| crystal | system | functional | remark | Et − Ev (+5/+4), a-In2O3 [eV] |
|---|---|---|---|---|
| C on O's site with added H near the interface of amorphous HfO2 on amorphous In2O3 | 2.3 Å into the amorphous In2O3 from interface 1 | r2SCAN | one site in one model; one charge is only metastable; a nearby site is lower; a lower state of another sort isn't counted; includes a wider rearrangement of the stack; an unsure charge correction; the same calculation in HSE06 missed its lab check | 3.51 |